Computed values

Compound, Symmetry, Case, Method, Remark, Result
CoSi2, "Fm-3m, No. 225", point defect Pd_Co, RPBE on r2SCAN geometries, not checked against measurements, dissolution energy of Pd with elemental bulk Pd and Co as reference states 0.61 eV
Ta2C, P-3m1, interstitial Ga, optB86b-vdW on r2SCAN geometries, not checked against measurements; it pushes an atom of C off its site, "dissolution energy of Ga, referenced to bulk Ga 4.57 eV"
VN, "P-6m2, No. 187", "point defect Sn_V, chemical potentials bounded by the elemental phases or spontaneous vacancy formation, competing compounds not considered", RPBE on r2SCAN geometries, not checked against measurements, "defect formation energy of dissolved Sn, V-rich chemical potentials, bulk Sn reference 6.50 eV; defect formation energy of dissolved Sn, N-rich chemical potentials, bulk Sn reference 4.56 eV"
an extra Zn atom in amorphous Na2Si2O5, -, "charge +2, Fermi level at mid-gap, mean over cells' lowest sites", r²SCAN, not checked against measurements; a learned potential made the glass, E_sol (ref. bulk Zn) 0.20 eV; formation energy with μ_Zn set to the energy of an isolated Zn atom -1.27 eV
magnesium interstitial in amorphous CaMgSi2O6, -, "charge state +2, EF at midgap, averaged over the lowest-energy site of each cell", r²SCAN, not checked against measurements; a learned potential made the glass, E_sol (ref. bulk Mg) -2.62 eV; formation energy with μ_Mg set to the energy of an isolated Mg atom -4.33 eV
rhenium interstitial in amorphous Ta50Si20N30, -, "initially placed in the largest voids and relaxed, averaged over sites", RPBE on r2SCAN geometries, "not checked against measurements; a learned potential made the glass; an estimate, as the glass settled further at some sites", E_sol (ref. bulk Re) 0.92 eV
amorphous GeSe2, -, "one Cl2 molecule, at one cell's lowest site, centred 3.35 Å from the nearest atom of the undisturbed glass, closest contact Cl to Se 2.66 Å", r2SCAN on r2SCAN+rVV10 geometries, "not checked against measurements; a learned potential made the glass; for the intact gas, which may also react with the glass; the gas is partly an ion, which semilocal DFT favours", energy of solution from the gas phase (negative if energetically favourable) -0.06 eV
NbB2, P6/mmm, Au on Nb's site, RPBE on r2SCAN geometries, not checked against measurements, dissolution energy of Au with elemental bulk Au and Nb as reference states 5.28 eV
Ni3Si, "Pm-3m, No. 221", point defect Y_Ni, r²SCAN, not checked against measurements, dissolution energy of Y with elemental bulk Y and Ni as reference states 2.50 eV
interstitial Sc atom in porous organosilicate glass (SiCOH) with two methyls per three Si atoms, -, "for q = 0, averaged over cells with only the lowest-energy site of each counted", r²SCAN, not checked against measurements; the glass is a bond-switching model, E_sol (ref. bulk Sc) 1.04 eV; formation energy with μ_Sc set to the energy of an isolated Sc atom -2.97 eV
a-GeS2, -, "one H2O molecule, at the minimum-energy site of one simulation cell, centre 2.44 Å from the closest atom of the guest-free glass, closest contact O···Ge = 1.91 Å", r2SCAN on r2SCAN+rVV10 geometries, not checked against measurements; a learned potential made the glass; bonds of the glass change, energy of solution from the gas phase (negative if energetically favourable) -0.47 eV
nickel interstitial in amorphous ZnSnO3, -, "charge state +2, EF at midgap, averaged over the lowest-energy site of each cell", r2SCAN+rVV10 on r2SCAN geometries, not checked against measurements; a learned potential made the glass, E_sol (ref. bulk Ni) -1.53 eV; formation energy with μ_Ni set to the energy of an isolated Ni atom -6.38 eV